DFT results

PBEsol run on cobalt (P63/mmc), under (11-22)[11-2-3] shear, all other stress components relaxed finished: shear stress (true) at 12.2% applied shear strain = 11.3 GPa, shear stress (true) at 14% applied shear strain = 10.7 GPa
r2SCAN+rVV10 run on GeO2 glass, one NH3 molecule, lowest-energy interstitial site of one cell, centre 2.45 Å from the nearest pristine host atom, shortest contact with the host H···O 1.96 Å, static configuration (remark: a learned potential made the glass) finished: sum of the net Bader charges of the molecule's atoms = 0.17 e, r_max (longest bond in the molecule) = 1.030 Å, maximum displacement magnitude among the glass matrix atoms = 0.39 Å, glass-network distortion energy ΔE_dist = 0.91 eV